We ran r²SCAN on BaY2MgO5 in Immm and found that its formation energy from the elements is -3.43 eV atom⁻¹. We ran r2SCAN+U on Li5Mn3F12 in P-1 (element: Li) and found that its calculated E_g of the Li-free host is 1.66 eV. We ran r²SCAN on LuTa2B6 in P6/mmm and found that its shear modulus G is 228 GPa and its Young's modulus is 534 GPa. When TiBe3 in R-3m is calculated with r²SCAN, the shear modulus G is 119 GPa and the Young's modulus is 274 GPa.